According to harmonic transition-state theory on optB88-vdW//rev-vdW-DF2, the O-transfer step from adsorbed PF$_2$O to the Rh(100) surface, PF$_2$O* → PF$_2$* + O* (remark: the same calculation in rev-vdW-DF2 missed its lab check on barriers) has a 200 °C forward rate constant, log10(k/s⁻¹) of 0.0, a 300 °C forward rate constant, log10(k/s⁻¹) of 2.2, a 400 °C forward rate constant, log10(k/s⁻¹) of 3.8 and a log10 of the reverse rate coefficient in s⁻¹ per surface site at 300 °C, for unit coverages of the reacting species of 4.8.
According to harmonic transition-state theory on rev-vdW-DF2, the dissociation step *CCCH$_2$CH$_2$CH(O)CO → *CCCH$_2$CH$_2$CHO + *CO on the (100) facet of Ir (remark: this method missed its lab check on barriers) has a 200 °C forward rate constant, log10(k/s⁻¹) of 8.0, a 300 °C forward rate constant, log10(k/s⁻¹) of 9.1, a 400 °C forward rate constant, log10(k/s⁻¹) of 9.8 and a log10 of the reverse rate coefficient in s⁻¹ per surface site at 300 °C, for unit coverages of the reacting species of -2.6.